formula, case, functional, remark, result
a free-standing (111) film of 5 cation layers cut from polar orthorhombic (Pca21) ZrO2, "polar axis c, with 4 HF taken up on each face per 46 Å² cell", r2SCAN+rVV10, not checked against measurements, average bond length of 3-fold coordinated O at the positive polar surface 2.12 Å; average Bader charge of 3-fold coordinated O on the positive polar surface -1.30 e; average bond length of 4-fold coordinated O at the positive polar surface 2.21 Å; average Bader charge of 4-fold coordinated O on the positive polar surface -1.34 e; average cation–OH bond length for 2-fold coordinated OH on the positive polar surface 2.18 Å; mean Bader charge of μ_2-OH on the face at the positive end of the polarization -0.67 e
(111)-cut slab of cubic HfO₂ (P4̄3m) with 5 cationic layers and vacuum on both sides, "at +1.5% biaxial strain, bare, held to its symmetry", r2SCAN+rVV10, not checked against measurements; keeps its phase only while its symmetry is held, average bond length of 3-fold coordinated O at the negative polar surface 2.23 Å; mean Bader charge on O atoms coordinated to 3 cations on the negatively poled surface -1.35 e; average bond length of 4-fold coordinated O at the negative polar surface 2.19 Å; mean Bader charge on O atoms coordinated to 4 cations on the negatively poled surface -1.34 e
a free-standing (111) film of 5 cation layers cut from polar orthorhombic (Pca21) Hf0.5Zr0.5O2, "polar axis c, Hf and Zr in alternate planes, with 2 H2O taken up on each face per 45 Å² cell", r2SCAN+rVV10, not checked against measurements, average bond length of 3-fold coordinated O at the positive polar surface 2.12 Å; average Bader charge of 3-fold coordinated O on the positive polar surface -1.32 e; average bond length of 4-fold coordinated O at the positive polar surface 2.19 Å; average Bader charge of 4-fold coordinated O on the positive polar surface -1.35 e; average M–OH bond length for OH attached to 1 metal center at the P+ surface 2.06 Å; average QTAIM charge of OH with 1 cation neighbor at the surface with positive polarization charge -0.66 e